DFT results

A neutral Zr vacancy in Sc2Zr2Ag (I4/mmm) (25-atom cell) was studied in r2SCAN, where its mean outward shift of the defect site's first shell of neighbours equals 0.038 Å and its largest shift of a host atom equals 0.079 Å.
Within r2SCAN, a neutral $\mathrm{Vac_{Sr}}$ center in monoclinic SrAlVO$_5$ (C2/c) (32-atom cell) is found to have a mean outward shift of the defect site's first shell of neighbours of 0.057 Å and a largest shift of a host atom of 0.190 Å.
Within PBEsol, a neutral $\mathrm{V_{Ge}}$ center (5-fold site) in tetragonal YPt$_2$Ge$_2$ (P4/nmm) (30-atom cell) is found to have a mean outward shift of the defect site's first shell of neighbours of -0.439 Å and a largest shift of a host atom of 1.138 Å.
Within r2SCAN, a neutral Bi-on-Sn antisite in Hf4SnC2Bi (P-6m2) (32-atom cell) is found to have a mean outward shift of the defect site's first shell of neighbours of 0.013 Å and a largest shift of a host atom of 0.027 Å.
A neutral $\mathrm{V_{Al}}$ center in tetragonal NbCuAl$_2$ (P4/mmm) (32-atom cell) was studied in r2SCAN, where its mean outward shift of the defect site's first shell of neighbours equals -0.022 Å and its largest shift of a host atom equals 0.101 Å.
Within r2SCAN+D3(BJ), a neutral $\mathrm{V_{Se}}$ center (site 2 of 4) in monoclinic InGa$_7$Se$_4$S$_4$ (Pm) (32-atom cell) is found to have a mean outward shift of the defect site's first shell of neighbours of -0.194 Å and a largest shift of a host atom of 0.312 Å.
A neutral K vacancy (site 2 of 2) in K2SnHfSe4 (P2/m) (32-atom cell) was studied in r2SCAN, where its mean outward shift of the defect site's first shell of neighbours equals 0.021 Å and its largest shift of a host atom equals 0.150 Å.
Within r2SCAN, a neutral $\mathrm{Au_{Mg}}$ center (11-fold site) in rhombohedral Mg$_4$Au$_2$Zn (R$\bar{3}$m) (28-atom cell) is found to have a mean outward shift of the defect site's first shell of neighbours of -0.045 Å and a largest shift of a host atom of 0.177 Å.
A neutral $\mathrm{V_{As}}$ center (site 2 of 2) in monoclinic Ga$_6$P$_3$As$_2$Sb (Pm) (24-atom cell) was studied in r2SCAN, where its mean outward shift of the defect site's first shell of neighbours equals -0.249 Å and its largest shift of a host atom equals 0.948 Å.
Within r2SCAN, a neutral Hf vacancy in HfZrZn2 (P4/mmm) (32-atom cell) is found to have a mean outward shift of the defect site's first shell of neighbours of -0.160 Å and a largest shift of a host atom of 0.160 Å.
Within r2SCAN, a neutral $\mathrm{V_{At}}$ center (site 2 of 4) in monoclinic CdAt$_3$ (C2) (32-atom cell) is found to have a mean outward shift of the defect site's first shell of neighbours of -0.368 Å and a largest shift of a host atom of 0.554 Å.
A neutral $\mathrm{V_{Ge}}$ center (site 3 of 6) in monoclinic Ge$_{11}$C (C2) (24-atom cell) was studied in r2SCAN, where its mean outward shift of the defect site's first shell of neighbours equals -0.163 Å and its largest shift of a host atom equals 1.252 Å.
A neutral $\mathrm{V_{S}}$ center (site 2 of 2) in orthorhombic Cd$_2$Zn$_2$S$_3$Se (Fmm2) (32-atom cell) was studied in HSE06, where its mean outward shift of the defect site's first shell of neighbours equals -0.077 Å and its largest shift of a host atom equals 0.588 Å.
A neutral $\mathrm{Zn_{Ag}}$ center (site 2 of 3) in tetragonal La$_2$Ag$_4$ZnGa$_3$ (P$\bar{4}$m2) (30-atom cell) was studied in r2SCAN, where its mean outward shift of the defect site's first shell of neighbours equals -0.046 Å and its largest shift of a host atom equals 0.055 Å.
A neutral In vacancy (site 1 of 2) in In3Ga2AlSb6 (P2) (24-atom cell) was studied in r2SCAN, where its mean outward shift of the defect site's first shell of neighbours equals -0.262 Å and its largest shift of a host atom equals 0.376 Å.
A neutral Au-on-Co antisite in AuCoO2 (R-3m) (28-atom cell) was studied in r2SCAN, where its mean outward shift of the defect site's first shell of neighbours equals 0.194 Å and its largest shift of a host atom equals 0.196 Å.